Computed values

At the PBEsol level, the (100) ordered Mg0.2Hg0.6Zn0.2Te surface [Imm2, No. 44] (slab thickness = 9.1 Å) shows an EA of 4.12 eV.
According to HSE06+D3(BJ), the (10-10) surface of MgZnO2 [R-3m] (3.5 Å film) has an EA of 3.47 eV.